Simulation summary

According to r2SCAN on HSE06 geometries, Se on As's site next to a vacancy of Ga in zinc-blende GaAs (F-43m) (charge 0, spin 1, about Cs symmetry, nucleus: As with 4 Ga at 2.45 to 2.47 Å, 4.08 Å from the atom with the most spin, mean of 2 alike) (remark: the ground state is unsure) has a quadrupole coupling eQVzz/h of ⁷⁵As of 13.7 MHz and a net spin on the atom (in its Voronoi cell) of 0.047 electrons.